Ta5NbRh2 (#115), neutral vacant Rh site, 32-atom supercell, referenced to the pure elements by PBEsol -> defect formation energy 5.08 eV
Ba5Sr4 (#139), neutral vacant Ba site (next to 8 Ba), barium-rich, 27 atoms/cell by r2SCAN+SOC (remark: doubtful: it includes the strain energy of another functional's geometry) -> defect formation energy 1.05 eV
LaMn2Al2C (P4/mmm), neutral Al-on-Mn antisite, 24-atom cell, from the pure elements by HSE06 (remark: doubtful: it includes the strain energy of another functional's geometry) -> defect formation energy 0.64 eV
W3MoSeTe7 (P3m1), neutral Se-on-W antisite (site 1 of 3), 36-atom cell, from the pure elements by PBEsol (remark: doubtful: it includes the strain energy of another functional's geometry) -> defect formation energy 2.59 eV